{"compound": "ScZrRuAg(110) surface", "space_group": "#99", "system": "thickness t = 9.0 Å", "method": "HSEsol+SOC", "calculated band gap [eV]": 0.00}
{"compound": "HfW3Pd4Si4", "space_group": "#6", "method": "PBEsol", "remark": "doubtful: the cell and its end members may not have kept one structure", "energy of mixing from WPdSi and HfPdSi in the Pnma structure [meV/atom]": -8.191}
{"compound": "RbMnP", "space_group": "#129", "method": "LDA", "remark": "doubtful: it includes the strain energy of another functional's geometry", "formation energy [eV per atom]": -0.39}
{"compound": "Ge2Te2S(100) surface", "space_group": "#36", "system": "thickness t = 5.8 Å", "method": "PBEsol", "mean distance to the nearest neighbour [Å]": 2.535, "distance between the film's outermost nuclei [Å]": 4.216, "shortest distance between two atoms [Å]": 2.252}
{"compound": "HfRh4Zn2Si", "space_group": "#123", "system": "Al_Si, 1 of 4 replaced", "method": "r2SCAN", "substitution energy [eV]": -0.69}
{"compound": "LaNi2Ga", "space_group": "#166", "system": "Fe_Ni, 1 of 16 replaced", "method": "r2SCAN", "lattice constant a [Å]": 4.173, "lattice constant c [Å]": 14.50, "mean distance from the doped site to its 10 nearest neighbours [Å]": 2.713, "change in volume per atom [%]": 0.054}
{"compound": "YbPd2Pt", "space_group": "P4/mmm", "method": "LDA (VWN)", "remark": "doubtful: it includes the strain energy of another functional's geometry", "energy of mixing from YbPt3 and YbPd3 in the Pm-3m structure [meV/atom]": -7.098}
{"compound": "americium oxychloride (AmOCl)", "space_group": "#129", "system": "(101)-oriented surface, thickness t = 10.2 Å", "method": "HSE06", "ionization energy [eV]": 5.57}
{"compound": "TeO3", "space_group": "R-3c", "method": "r2SCAN", "onset of strong absorption (10 per μm) [eV]": 3.104, "reflectance at 589 nm [%]": 15.50, "refractive index at 589 nm": 2.299, "extinction coefficient at 589 nm": 0.008, "refractive index at 193 nm": 1.758, "extinction coefficient at 193 nm": 0.579}
{"compound": "CdSn4Se5(100) surface", "space_group": "#87", "system": "thickness t = 14.0 Å", "method": "r2SCAN", "ionization energy [eV]": 4.33}
{"compound": "ZrIr2In(100) surface", "space_group": "#139", "system": "thickness t = 4.3 Å", "method": "r2SCAN+D3(BJ)-ATM", "surface energy [J/m²]": 2.16}
{"compound": "BeZn3S2Se2", "space_group": "#35", "system": "V_Zn× (site 2 of 2), cell size N_atoms = 32", "method": "PBEsol+D3(BJ)", "remark": "doubtful: the moment doesn't fit the electron count, so bands are partly filled on this k-mesh", "net spin moment of the cell [μB]": 0.845, "largest spin moment on one atom [μB]": 0.089}
{"compound": "3C-silicon carbide", "system": "silicon-site vanadium, 6.25% V substitution", "method": "LDA", "remark": "doubtful: the moment doesn't fit the electron count, so bands are partly filled on this k-mesh", "net spin moment of the cell [μB]": 0.778, "largest spin moment on one atom [μB]": 0.629}
{"compound": "HfNb2TiO8", "space_group": "Imm2", "method": "r2SCAN", "formation energy [eV per atom]": -3.10}
{"compound": "tetragonal scheelite bismuth orthovanadate(101) surface", "system": "thickness t = 14.0 Å", "method": "HISS", "remark": "doubtful: it includes the strain energy of another functional's geometry", "surface energy [J/m²]": 0.26}
{"compound": "Ga8AlInAs2P8", "space_group": "C2", "method": "HSE06", "calculated band gap [eV]": 2.16}
{"compound": "Nb4Sn3(101) surface", "space_group": "#139", "system": "thickness t = 10.6 Å", "method": "r2SCAN", "mean distance to the nearest neighbour [Å]": 2.814, "distance between the film's outermost nuclei [Å]": 9.710, "shortest distance between two atoms [Å]": 2.665}
{"compound": "MgZn2HgSe2Te2", "space_group": "Pm", "method": "r2SCAN", "transverse speed of sound in a polycrystal [km/s]": 1.841, "elastic Debye temperature [K]": 201.9}
{"compound": "InAl5N4P2", "space_group": "#8", "system": "Ge_Al (site 3 of 5), 1 of 15 replaced", "method": "LDA", "density of states within about 0.4 eV of the Fermi level [states/eV per atom]": 0.058}
{"compound": "Y7Au2Te2", "space_group": "Imm2", "system": "neutral Te vacancy (8-fold site), 33-atom cell", "method": "r2SCAN", "density of states within about 0.4 eV of the Fermi level [states/eV per atom]": 0.895}
{"compound": "Al3B2P4As", "space_group": "#8", "system": "Ge_Al (next to 1 As and 3 P), 1 of 21 replaced", "method": "LDA", "calculated widest gap near the Fermi level [eV]": 0.531, "calculated gap between filled and empty levels [eV]": 0.000}
{"compound": "Ca2PF(010) surface", "space_group": "#59", "system": "thickness t = 8.5 Å", "method": "HSE12s", "calculated band gap [eV]": 0.66}
{"compound": "InGaSSe(100) surface", "space_group": "#31", "system": "thickness t = 9.7 Å", "method": "PBEsol", "calculated band gap [eV]": 1.11}
{"compound": "Pt5SiBi", "space_group": "P4/mmm", "system": "neutral Pt-on-Bi antisite, 28-atom cell, from the pure elements", "method": "r2SCAN+SOC", "remark": "doubtful: it includes the strain energy of another functional's geometry", "formation energy [eV]": -0.33}